First-principles data

Q: What does DFT-LDA give for VMoCu₂Al₂ in P4mm?
A: The mean density of states in a window of roughly ±0.4 eV centred on EF is 0.518 states/eV per atom.

Q: What does DFT (PBEsol) give for Cd₃MgS₃Se in R3m?
A: The isotropically averaged refractive index n(λ → ∞) is 2.432.

Q: What does MS1 give for MnOs₂Al₃ in Cmmm?
A: The mean density of states in a window of roughly ±0.4 eV centred on EF is 0.297 states/eV per atom and the largest on-site spin moment is 3.098 μB.

Task: estimate the DFT (r2SCAN) result for NaAgAsCl6 in C2.
Answer: crystallographic density Dx 3.004 g cm⁻³, average nearest-neighbour interatomic distance 2.449 Å, cell parameter a 6.912 Å, unit-cell edge length b 11.14 Å and cell angle beta (conventional cell) 95.49 °

Task: estimate the hybrid DFT (HSE06) result for ZnInAsSe in R3m.
Answer: computed minimum vertical band gap 0.945 eV and harmonic mean of the directional hole effective masses 0.155 m_0

Task: estimate the DFT (PBEsol) result for GeSi₄C₅ in I-4.
Answer: C13 132.8 GPa, C33 377.7 GPa, C44 231.3 GPa, VRH Poisson's ratio 0.173, Vickers hardness (empirical model) 27.03 GPa and isotropic aggregate VP 10.88 km s⁻¹

Task: estimate the DFT (r2SCAN) result for Al₅P₂As₂Bi in R3m.
Answer: E_f -0.48 eV/atom

Task: estimate the PET-OMAD-S (machine-learned potential) result for CsLiZnSe₂ in I-4m2 (remark: without LO-TO splitting).
Answer: highest phonon wavenumber at q = 0 (without LO–TO splitting) 371 cm⁻¹

Task: estimate the DFT (r2SCAN) result for Ti₃Te in Pm-3n.
Answer: average volume per atom 17.4 Å³/atom

Task: estimate the DFT (PBEsol) result for AgZn₅ in P-62m.
Answer: incompressibility 103 GPa

Q: What does HISS give for CaAg2SiS4 in I222?
A: The incompressibility is 48 GPa.

Q: What does MACE-MPA-0 (machine-learned potential) give for HfTi₂Mo in Immm?
A: The average volume per atom is 18.0 Å³/atom.